First-principles data

The reaction O-H* + InMe3 → O-InMe2* + CH4 (first ligand exchange) on α-quartz SiO2(10-10) with 7.6 vicinal silanols per nm² (1.31 nm² cell) was studied in rev-vdW-DF2//r2SCAN+rVV10 (remark: r2SCAN+rVV10 missed its lab check on barriers), where its transition-state energy relative to the adsorbed state equals 0.30 eV, its relative energy of the transition state (zero = separated reactants) equals -0.30 eV, its barrier for the back reaction of the adsorbed products equals 1.81 eV and its energetic span δE, max(Ej − Ei) with state j after state i, desorption included equals 0.30 eV.